Simulation summary

bare Mo(110) surface, Si atom (bonded to O and 3 C) of intact adsorbed SiMe3(OH), coverage 0.89 per nm² / RPBE ΔSCF on r²SCAN+rVV10 geometries (remark: not checked against measurements; the hole is probably overscreened in this small cell) / core-level Si 2p3/2 binding-energy shift (relative to Si bonded to O and 3 C in gaseous SiMe3(OH), after adding the adsorbate-free surface's work function) -0.35 eV
bare monoclinic-phase HfO2 (001) substrate, Si atom (bonded to 3 C and Cl) of intact adsorbed SiMe3Cl, coverage 0.95 per nm² / r²SCAN ΔSCF on r²SCAN+rVV10 geometries (remark: not checked against measurements; the surface is metastable, as it has a lower form; at best metastable, as a reacted form is lower; a bond of the surface opens) / shift of the silicon 2p3/2 binding energy from that of silicon bonded to 3 C and one Cl in trimethylsilyl chloride vapour 0.59 eV / initial-state part of the Si 2p3/2 shift relative to Si bonded to 3 C and Cl in gaseous SiMe3Cl 1.58 eV / final-state component of the Si 2p3/2 XPS shift relative to Si with 3 C and Cl neighbors in gaseous chlorotrimethylsilane -0.99 eV
clean, distorted cubic TaN(100) surface, Si atom (bonded to H and 3 Cl, and to Ta of the surface) of intact adsorbed SiHCl3, coverage 0.65 per nm² / PBEsol ΔSCF on r²SCAN+rVV10 geometries (remark: not checked against measurements; the thin slab distorts; the surface is metastable, as it has a lower form; partly dissociated, with a bond stretched by over 18%; the slab is probably too thin, so it may be 0.4 eV off; at best metastable, as a reacted form is lower) / work-function-corrected Si 2p3/2 binding-energy shift (φ of the adsorbate-free surface added) relative to Si coordinated by H and 3 Cl in the free SiHCl3 molecule -4.64 eV
α-cristobalite SiO2(101) surface with 2.4 OSi(CH3)3 and 2.4 OH groups per nm², Si atom (in a molecule with no bond to the surface; bonded to H and 3 N) of intact adsorbed SiH(NMe2)3, coverage 0.61 per nm² / HSE06 ΔSCF on r²SCAN+rVV10 geometries (remark: not checked against measurements; one of several forms of this termination) / core-level Si 2p3/2 binding-energy shift relative to Si bonded to H and 3 N in gaseous SiH(NMe2)3 -0.31 eV
bare Cu(111) surface, Si atom (bonded to N and 3 C) of intact adsorbed trimethyl(pyrrolidino)silane, coverage 0.67 per nm² / PBEsol ΔSCF on r²SCAN+rVV10 geometries (remark: not checked against measurements) / core-level Si 2p3/2 binding-energy shift (relative to Si bonded to N and 3 C in gaseous SiMe3(NC4H8), after adding the adsorbate-free surface's work function) -0.09 eV
OH-covered β-Ga2O3(010) (terminal hydroxyl density 5.8 nm⁻², bridging hydroxyl density 5.8 nm⁻²), Si atom (in C3H9Si; bonded to 3 C, and to O of the surface) of reacted SiMe3Cl (split into C3H9Si (on O) and Cl (on Ga)), coverage 0.73 per nm² / r²SCAN ΔSCF on r²SCAN+rVV10 geometries (remark: not checked against measurements; other products may be lower) / shift of the silicon 2p3/2 binding energy from that of silicon bonded to 3 C and one Cl in trimethylsilyl chloride vapour -0.54 eV / initial-state part of the Si 2p3/2 shift relative to Si bonded to 3 C and Cl in gaseous SiMe3Cl 0.23 eV / final-state component of the Si 2p3/2 XPS shift relative to Si with 3 C and Cl neighbors in gaseous chlorotrimethylsilane -0.77 eV
clean InP(110), Si atom (bonded to 3 C and Cl) of intact adsorbed SiMe3Cl, coverage 0.68 per nm² / HSE06 ΔSCF on r²SCAN+rVV10 geometries (remark: not checked against measurements) / shift of the silicon 2p3/2 binding energy from that of silicon bonded to 3 C and one Cl in trimethylsilyl chloride vapour -0.29 eV
bare monoclinic-phase ZrO2 (-111) substrate, Si atom (bonded to 2 H and 2 Cl, and to O of the surface) of intact adsorbed SiH2Cl2, coverage 0.75 per nm² / HSE06 ΔSCF on r²SCAN+rVV10 geometries (remark: not checked against measurements; at best metastable, as a reacted form is lower) / Si 2p3/2 core-level shift relative to Si bonded to 2 H and 2 Cl in gas-phase SiH2Cl2 -1.84 eV
amorphous Ta2O5 with a surface OH density of 4.7 nm⁻², Si atom (in C5H16NSi, which has no bond to the surface; bonded to 3 C and N) of reacted SiMe3(NMe2) (turned into C5H16NSi (with H from the slab, with no bond to the surface)), coverage 0.79 per nm² / r²SCAN ΔSCF on r²SCAN+rVV10 geometries (remark: not checked against measurements; one small patch, and a learned potential made the glass; the surface is metastable, as it has a lower form; other products may be lower) / Si 2p3/2 BE shift relative to gas-phase TMSDMA (Si bonded to N and 3 C) 0.62 eV / ΔBE_i(Si 2p3/2) vs. gas-phase SiMe3(NMe2), Si bonded to N and 3 C 1.51 eV / core-hole screening (final-state) term of the Si 2p3/2 shift relative to Si bonded to N and 3 C in gaseous (CH3)3SiN(CH3)2 -0.89 eV